Calculated properties

formula  symmetry  case  theory  remark  result
PtTe  R-3m  Mg substituting for Pt, 7.14% Mg  optB88-vdW  -  density of states N(E) averaged over approximately E$_F$ ± 0.4 eV 0.497 states/eV per atom
HfZrCN  P4mm  $\mathrm{Zr_{Hf}}$[0] (next to 1 C and 5 N), 48-atom simulation cell  vdW-DF3-opt1  -  density of states N(E) averaged over approximately E$_F$ ± 0.4 eV 0.242 states/eV per atom
intermetallic FeCo$_5$Ga$_6$  Immm  -  DFT (PBEsol)  -  density of states N(E) averaged over approximately E$_F$ ± 0.4 eV 0.517 states/eV per atom; Voigt–Reuss–Hill shear modulus 100.6 GPa; VRH Young's modulus 259.1 GPa; ν$_{VRH}$ 0.287; longitudinal wave velocity of the polycrystalline aggregate 6.021 km/s; transverse acoustic velocity v$_T$ in polycrystalline form 3.291 km/s
MnRh2Sb  I4/mmm  -  DFT (r2SCAN)  -  density of states N(E) averaged over approximately E$_F$ ± 0.4 eV 0.366 states/eV per atom; spin polarisation near the Fermi level 10.75 %; highest spin moment of any atom 4.057 μ_B
zirconium titanium silicide Zr$_2$TiSi$_2$  P4/mbm  -  SG4  -  density of states N(E) averaged over approximately E$_F$ ± 0.4 eV 0.843 states/eV per atom; ΔE$_{mix}$ vs. P4/mbm Ti$_3$Si$_2$ and P4/mbm Zr$_3$Si$_2$ -1.156 meV per atom
intermetallic Rh$_3$In  I4/mmm  -  DFT (r2SCAN)  -  density of states N(E) averaged over approximately E$_F$ ± 0.4 eV 0.976 states/eV per atom
zinc aluminum manganese sulfide Zn$_2$Al$_3$MnS$_8$  R-3m  -  OFR2  -  density of states N(E) averaged over approximately E$_F$ ± 0.4 eV 0.140 states/eV per atom; spin polarisation near the Fermi level 93.02 %; highest spin moment of any atom 3.740 μ_B
Au5Ag4Zn4  P-1  -  DFT (r2SCAN)  doubtful  density of states N(E) averaged over approximately E$_F$ ± 0.4 eV 0.297 states/eV per atom
MgAu8Ga2  P-1  -  N12  -  density of states N(E) averaged over approximately E$_F$ ± 0.4 eV 0.266 states/eV per atom
LaPd4Zn8  C2/m  Cd substituting for Zn (14-fold site), 1 in 16  DFT (r2SCAN)  -  density of states N(E) averaged over approximately E$_F$ ± 0.4 eV 0.441 states/eV per atom
intermetallic SrSc$_2$In$_3$  P4/mmm  -  hybrid DFT (HSE06)  -  density of states N(E) averaged over approximately E$_F$ ± 0.4 eV 0.514 states/eV per atom
intermetallic ZrTi$_2$Al$_5$  I4/mmm  $\mathrm{Ge_{Al}}$ (next to 8 Al and 4 Zr), 1 of 25 replaced  hybrid DFT (HSE06)  -  density of states N(E) averaged over approximately E$_F$ ± 0.4 eV 0.363 states/eV per atom
Sc$_8$P$_3$S$_4$O  R-3m  -  DFT (r2SCAN)  -  density of states N(E) averaged over approximately E$_F$ ± 0.4 eV 0.395 states/eV per atom
NiPt3Ge2  Pmc21  -  DFT (PBEsol)  -  density of states N(E) averaged over approximately E$_F$ ± 0.4 eV 0.401 states/eV per atom; Voigt–Reuss–Hill shear modulus 39.39 GPa; VRH Young's modulus 110.5 GPa; ω$_{max}$(Γ) of the simulation cell 285.2 cm^-1; ν$_{VRH}$ 0.403; longitudinal wave velocity of the polycrystalline aggregate 4.024 km/s
Zr8C4O3  C2/m  Ge substituting for C (site 3 of 3), 1 in 8  HSE12s+SOC  -  density of states N(E) averaged over approximately E$_F$ ± 0.4 eV 0.294 states/eV per atom
zirconium zinc oxide Zr$_8$ZnO$_9$  P1  pair in the middle configuration  hybrid DFT (HSE06)  -  density of states N(E) averaged over approximately E$_F$ ± 0.4 eV 0.203 states/eV per atom
titanium silicide Ti$_3$Si  Cmcm  $\mathrm{Bi_{Si}}$, 1 of 8 replaced  mBEEF  doubtful: the cells may differ in a second way, such as a distortion that only some of them made, so their differences needn't come from the stated change  density of states N(E) averaged over approximately E$_F$ ± 0.4 eV 0.978 states/eV per atom
intermetallic Nb$_6$Mo$_5$Rh  C2/m  $\mathrm{V_{Nb}}$[0] (next to 6 Mo and 2 Rh), 24-atom simulation cell  HSEsol  -  density of states N(E) averaged over approximately E$_F$ ± 0.4 eV 0.629 states/eV per atom
hafnium tantalum silicide HfTa$_2$Si$_2$  P4/mbm  $\mathrm{V_{Hf}}$[0], 30-atom simulation cell  HISS  -  density of states N(E) averaged over approximately E$_F$ ± 0.4 eV 0.254 states/eV per atom
barium gold gallium germanide Ba$_2$Au$_3$Ga$_4$Ge  C222  $\mathrm{Si_{Ga}}$ (site 2 of 3), 1 of 12 replaced  rev-vdW-DF2  -  density of states N(E) averaged over approximately E$_F$ ± 0.4 eV 0.468 states/eV per atom
LaScGa2  P4/mmm  Li substituting for Ga, 12.5% Li  optPBE-vdW  -  density of states N(E) averaged over approximately E$_F$ ± 0.4 eV 0.676 states/eV per atom
intermetallic Ti$_2$Ru$_3$IrAl$_2$  P4/mmm  $\mathrm{Mo_{Ru}}$ (next to 4 Al and 4 Ti), 1 of 12 replaced  r2SCAN+rVV10  -  density of states N(E) averaged over approximately E$_F$ ± 0.4 eV 0.447 states/eV per atom
L12 NbRu$_3$  Pm-3m  $\mathrm{Hf_{Ru}}$, 1 of 24 replaced  DFT (PBEsol)  -  density of states N(E) averaged over approximately E$_F$ ± 0.4 eV 1.079 states/eV per atom
intermetallic La$_2$Rh$_4$GaSn$_3$  C222  $\mathrm{Pb_{Sn}}$ (4-fold site), 1 of 9 replaced  BEEF-vdW  -  density of states N(E) averaged over approximately E$_F$ ± 0.4 eV 0.729 states/eV per atom